Simulation summary

hexagonal BaSi2 (space group P6/mmm, hexagonal), (11-21) surface plane by DFT (PBE) → work function 3.23 eV
tetragonal GaAl3(AsO4)4 (space group I-4, tetragonal) by DFT (r2SCAN) → formation energy -2.03 eV/atom
tetragonal NpIr2Si2 (space group I4/mmm, tetragonal) by DFT (r2SCAN) (remark: the magnetic order is undecided) → net magnetic moment 0.00 μB/atom
orthorhombic LaAu (space group Pnma, orthorhombic) by DFT (PBE) → volume 27.9 Å³/atom
Ti–VO pair (threefold O site) in polar-phase HfO2 for Δμ(O) = −2 eV by VASP (PBEsol, Makov-Payne) → depth of the first electron 1.90 eV, optical depth of the first electron 2.71 eV, correlation energy U 0.583 eV, binding energy 0.506 eV
CuPt2S4 (space group Fd-3m) by DFT (r2SCAN) → volume 17.7 Å³/atom
Si: silicon with 1 C, 2 N and 1 H added, and 1 Si removed, in charge state +1, structure acf3c5 by our DFT code (PBEsol) → energy from the start -2.19 eV
wülfingite (Zn(OH)2) by DFT (r2SCAN) → density 3.15 g/cm³, energy above competing phases -1 meV/atom, cohesive energy 3.65 eV/atom; vs lab value: density 3.082 g/cm³
orthorhombic Tb2NiIr (space group Pmc21, orthorhombic) by DFT (r2SCAN) (remark: 4f moments left out) → net magnetic moment 0.00 μB/atom
hexagonal TiAuAl (space group P63/mmc, hexagonal) by DFT (r2SCAN) → density 9.19 g/cm³, energy above competing phases -38 meV/atom, cohesive energy 4.46 eV/atom, states at Fermi level 0.57 per eV per atom
H3CO-Si-O-Si(CH2)-OH dimer structure at a strain of −2% by Quantum ESPRESSO (PBE, equivalent core) → O 1s shift 0.39 eV, Si 2p shift of the left atom 1.88 eV, Si 2p shift of the right atom 1.88 eV
orthorhombic La3Pd4Zn4 (space group Immm, orthorhombic) by DFT (r2SCAN) → density 8.14 g/cm³, energy above competing phases -11 meV/atom, cohesive energy 3.82 eV/atom, states at Fermi level 0.49 per eV per atom
NaHgPO4 (space group Cmcm) by HSE06 with spin-orbit coupling → theoretical band gap 3.27 eV
rhombohedral Tl2BrF (space group R-3m, rhombohedral) by r²SCAN+rVV10 → formation energy -1.36 eV/atom
Cu: the Cu(111) surface with 3 O added, structure f1dcc8 by DFT (r2SCAN) → energy from the start -3.54 eV
trigonal AgCuI2 (space group P-3m1, trigonal) by HSE06+D3 → theoretical least direct gap 2.57 eV, density 6.29 g/cm³, energy above competing phases 59 meV/atom
cubic Y2MgOs (space group Fm-3m, cubic) by r²SCAN+rVV10 → density 7.44 g/cm³, energy above competing phases 72 meV/atom, cohesive energy 4.90 eV/atom, states at Fermi level 0.58 per eV per atom
B2 PdBe (space group Pm-3m), (211) surface by DFT (r2SCAN) → work function 4.63 eV
Na3SiS3F (space group R3m) by DFT (r2SCAN) → formation energy -1.62 eV/atom
Cd-MOF-74 with Mg substituted at 3 of the six metal sites and H on the linker rings by our DFT code (PBE-D3) → binding of PH3 70.7 kJ/mol, density 1.16 g/cm³, largest sphere that passes 11 Å
hexagonal EuAgBi (space group P63/mmc, hexagonal) by r²SCAN+rVV10 → largest atomic moment 6.92 μB, magnetisation 0.98 T, size of the spin polarisation at Fermi level 96 %, lead of parallel spins over the best other order 9 meV per magnetic atom
cubic LaRe2 (space group Fd-3m, cubic), (110) surface plane by DFT (PBE) → surface energy 1.37 J/m2
double perovskite Ca3TeO6, ion: Mn2+ by r²SCAN+U, scaled to measurement → energy of Mn²⁺'s emission from r2SCAN+U 2.11 eV
ScRh (B2) at Rh richness 0.03 by our DFT code (PBE, five facets) → share of {100} facets 38.4 %, mean work function 3.17 eV, mean surface stress 1.14 N/m
Al-doped 4H-SiC (10^17.5 cm⁻³) grown at 1880 °C with an anion share of 1 by our DFT code (r²SCAN) → log10 of the holes per cm³ 17.09, log10 of the compensating charge per cm³ 12.27, log10 of the solubility per cm³ 20.35, supersaturation -1.89 eV
tetragonal LiTe2O4Cl (space group P4/mmm, tetragonal) by r²SCAN+rVV10 → density 5.37 g/cm³, energy above competing phases 83 meV/atom, cohesive energy 3.71 eV/atom
tetragonal BaIr2Al4 (space group I4/mcm, tetragonal), spin-paired calculation by DFT (r2SCAN) → volume 18.2 Å³/atom
K4TeI2 (space group P-3m1) by hybrid DFT (HSE06) → theoretical band gap 3.32 eV
monoclinic PbGe3Se4 (space group Pm, monoclinic), (10-2) surface plane by r²SCAN+rVV10 → semilocal electron affinity 4.25 eV, semilocal ionisation energy 5.14 eV
cubic BaTaO3 (space group Pm-3m, cubic) by DFT (r2SCAN) → volume 13.7 Å³/atom
Ca2IrIn (space group Fm-3m), (100) surface, another cut by DFT (PBE) → surface energy 0.90 J/m2
β-ZrNI by r²SCAN+rVV10 → density 6.10 g/cm³, energy above competing phases 13 meV/atom, cohesive energy 5.73 eV/atom; vs lab value: ZrNI (FeOCl type, Pmmn): density 5.31 g/cm³ (X-ray density, X-ray powder diffraction)